When Hg2Mg2S3Se (P3m1) is calculated with PET-OMAD-S (machine-learned potential), the lowest q = 0 optical phonon frequency ν_opt (minus sign if imaginary) is 20.54 cm^-1.
We ran rigid-ion Morse (force field) on SnTi2O6 (tin titanium oxide) (C222) and found that its lowest q = 0 optical phonon frequency ν_opt (minus sign if imaginary) is 19.43 cm^-1.
We ran MACE-MPA-0 (machine-learned potential) on La2ZnMo3O10 (lanthanum zinc molybdenum oxide) (I-4m2) and found that its lowest q = 0 optical phonon frequency ν_opt (minus sign if imaginary) is 34.94 cm^-1.
We ran PET-OMat-S (machine-learned potential) on ZrNbHf2Si4 (zirconium niobium hafnium silicide) (Pmmm) and found that its lowest q = 0 optical phonon frequency ν_opt (minus sign if imaginary) is -58.82 cm^-1.
We ran SevenNet-l3i5 (machine-learned potential) on Pb2HfTiO6 (lead hafnium titanium oxide) (Amm2) and found that its lowest q = 0 optical phonon frequency ν_opt (minus sign if imaginary) is 28.32 cm^-1.
We ran r²SCAN on YScSi2O7 (C2) (+1.2% biaxial strain in the (001) plane) and found that its lowest q = 0 optical phonon frequency ν_opt (minus sign if imaginary) is 120.2 cm^-1, its mean clamped-ion dielectric constant is 3.218 and its n_∞ (orientational average) is 1.794.
We ran MACE-MPA-0 (machine-learned potential) on Pd3Co3Si2Ge (Pm) and found that its lowest q = 0 optical phonon frequency ν_opt (minus sign if imaginary) is 67.35 cm^-1.
We ran PET-OMat-S (machine-learned potential) on In4AlN3Sb2 (Cm) (remark: doubtful: it relaxed to a cell whose proportions differ from the given one's by over 8%) and found that its lowest q = 0 optical phonon frequency ν_opt (minus sign if imaginary) is 29.91 cm^-1.